Computed values

Ba6SiGeO10 (I-42m, No. 121) by SevenNet-l3i5 (machine-learned potential) → bulk modulus 68 GPa
HfZrAl (Ima2, No. 46) by PBE → bulk modulus 104 GPa
Ta4Fe4BiSb3 (P-43m, No. 215) by MACE-MPA-0 (machine-learned potential) → bulk modulus 218 GPa
Sr2ZnTeO6 (Fm-3m) by PBEsol+U → bulk modulus 140 GPa
Zr4PtPd3Ge4 (Pm, No. 6) by PET-OMat-S (machine-learned potential) → bulk modulus 150 GPa
K3TlCl4 (Pm-3m, No. 221) by SevenNet-l3i5 (machine-learned potential) → bulk modulus 17 GPa
CoIr3C (P4/mmm, No. 123) by PET-OMat-S (machine-learned potential) → bulk modulus 277 GPa
NaScZn4N4 (P2/m, No. 10) by r2SCAN+D3(BJ) → bulk modulus 142 GPa
Cd4ZnS2Se3 (Imm2, No. 44) by Stillinger-Weber (force field) → bulk modulus 61 GPa
Ga5As4Sb (Imm2) by PBEsol → bulk modulus 64 GPa
Se3S (Im-3m) by r2SCAN+D4 → bulk modulus 84 GPa
PtPd2NiSiGe3 (Pm, No. 6) by PET-OMat-S (machine-learned potential) → bulk modulus 131 GPa
Ti2ZrCN2 (I4mm, No. 107) by PET-OMat-S (machine-learned potential) → bulk modulus 245 GPa
HfTi4N5 (Immm, No. 71) by PET-MAD-S 1.6 (machine-learned potential) → bulk modulus 242 GPa
Ba2TiSnO6 (Fm-3m, No. 225) by LDA → bulk modulus 180 GPa
LaYV2O8 (I-4m2, No. 119) by PET-OMat-S+D3(BJ) (machine-learned potential) → bulk modulus 120 GPa
MgZnSe2 (P3m1, No. 156) by PBEsol → bulk modulus 55 GPa
Si2Se3S (C2, No. 5) by SevenNet-l3i5+D3(BJ) (machine-learned potential) → bulk modulus 26 GPa
NaNbO3 (R3c) by PBEsol → bulk modulus 117 GPa [measured: NaNbO3 (Pbcm): bulk modulus = 157.5 GPa (298 K)]
TiNbCN (C2/m) by PBEsol → bulk modulus 301 GPa
ilmenite-type ZnSnO3 (R-3) by PBE → bulk modulus 142 GPa
Hf2Pt5NiSi8 (Pm, No. 6) by SevenNet-l3i5 (machine-learned potential) → bulk modulus 159 GPa
WMoS2Se2 (Pm, No. 6) by PET-OMat-S+D3(BJ) (machine-learned potential) → bulk modulus 61 GPa
Cu2InAlO4 (P2/m, No. 10) by LDA → bulk modulus 171 GPa
MgZrRuGa (F-43m) by PET-OMAD-S (machine-learned potential) → bulk modulus 125 GPa
InSc3O6 (R3, No. 146) by r2SCAN → bulk modulus 186 GPa
Ga6P3SbAs2 (C2, No. 5) by PBE → bulk modulus 65 GPa
Si4Ge3C (P-43m, No. 215) by GFN1-xTB (tight binding) → bulk modulus 100 GPa
Na2BrF (P4/mmm, No. 123) by vdW-DF-cx → bulk modulus 27 GPa
Hf3Nb5C7N (Amm2, No. 38) by PET-MAD-S 1.6 (machine-learned potential) → bulk modulus 262 GPa
L12 Fe3Ni by PBEsol → bulk modulus 179 GPa
VMoC (I-4m2, No. 119) by PBEsol → bulk modulus 231 GPa